DFT results

1. (OH + H)/Si(100)-(2×1) at one pair per dimer with all OH along the same edge of the row, reaction O-H* + SiH2Cl2 → O-SiH2Cl* + HCl (first ligand exchange), computational cell spanning 1.18 nm^2: transition-state theory on r2SCAN+rVV10 (remark: this method missed its lab check on barriers) log10 of the reaction rate per free site (s⁻¹) from the gas phase at 1 Torr and 100 °C -0.4, log10 of the reaction rate per free site (s⁻¹) from the gas phase at 1 Torr and 200 °C -0.3, log10 of the reaction rate per free site (s⁻¹) from the gas phase at 1 Torr and 300 °C -0.2, log10 of the reaction rate per free site (s⁻¹) from the gas phase at 1 Torr and 400 °C -0.1, log10(k_f/s⁻¹) at 100 °C starting from the adsorbed pre-reaction complex 5.8, log10(k_f/s⁻¹) at 200 °C starting from the adsorbed pre-reaction complex 7.0